Pca2_1 Hf0.5Zr0.5O2:(Y,Ge) with 12.5% Y and 6.25% Ge on the cation sublattice and 3.12% charge-compensating V_O on the O sublattice, zero external stress, one Hf13Zr13Y4Ge2O62 SQS supercell, one domain, index 1 for the long axis and 3 for the polar axis, pointing along P relative to fluorite; DFT (LDA) (remark: not checked against measurements; functionals disagree widely); d33 -8.1 pm/V; effective piezoelectric coefficient d33,f of a clamped film along c -7.55 pm/V
Ga-doped wurtzite Al0.75Sc0.25N with Ga on 8.33% of cation sites, (0001) film, biaxial strain ε = +2%, one quasi-random cation arrangement in an Al32Sc12Ga4N48 cell; r2SCAN+rVV10; effective coordination number of N 3.8; mean bond length of nitrogen atoms 1.951 Å
one Mo atom filling a single Ni vacancy 1.7 Å beneath the Ni/Si-terminated (111) facet of NiSi, indexed with b < a < c; BEEF-vdW on rescaled rev-vdW-DF2 geometries (remark: the same calculation in rev-vdW-DF2 missed its lab check on pure metals); E_sub (Mo from Mo(s), Ni to FM Ni(s)) 1.28 eV; segregation energy relative to the equivalent site 4.0 Å below the surface (negative if this site is favored) -0.03 eV
polar orthorhombic (Pca21) ZrO2 with Ti on 6.25% of the cation sites, stress-free cell, one SQS of composition Zr30Ti2O64, uniform +P to -P reversal, polar ↔ spacer layers; DFT-PBEsol (remark: not checked against measurements; another path to the same state is lower); switching barrier Eb 85.2 meV per formula unit
gas-phase dissociative electron attachment e⁻ + Mo(NtBu)2Br → Mo(NtBu)2⁻ + Br; ωB97M-V//ωB97X-D3(BJ) (remark: not checked against measurements); thermochemical threshold Eth(0 K) 2.68 eV
one Mg adatom on freestanding monolayer h-BN with a ring vacancy of six atoms; r2SCAN+rVV10 (remark: not checked against measurements; the atom falls into the opening, which then holds it; leaving the opening costs more); permeation barrier across the sheet, referenced to the landing site 0.00 eV
amorphous InGaZnO4 (cooled at 270 K/ps), Ga atom (bonded to 5 O; 3.63 Å from the defect) at an O vacancy holding one H (charge -1; as H on metal; the missing O was bonded to 1 In and 3 Zn; nearest metals In at 1.6 Å, In at 1.8 Å, Zn at 2.0 Å, Zn at 3.6 Å and In at 3.9 Å); HSE06 on r2SCAN geometries (remark: such values missed their lab check; a learned potential made the glass; metals trap two of the electrons, and in HSE06 such forms are almost never as stable as charge +1; includes a lasting rearrangement of the glass); quadrupole interaction constant C_Q of the ⁷¹Ga nucleus 16.7 MHz
3C-CSi [#216], C-site Hf, neutral, off-site Hf, vacancy–interstitial-like, defect concentration 1×10²⁰ cm⁻³; HSE06 (partly with r2SCAN force constants) + T-matrix and Boltzmann transport (remark: the same calculation in r2SCAN missed its lab check; may not be converged in the phonon mesh; from a small supercell, whose images affect the defect strongly); κ_lat at room temperature with boundary scattering (L = 20 nm) 25.2 W/m-K; κ_lat at room temperature with boundary scattering (L = 100 nm) 46.2 W/m-K; κ_lat at room temperature with boundary scattering (L = 1000 nm) 64.5 W/m-K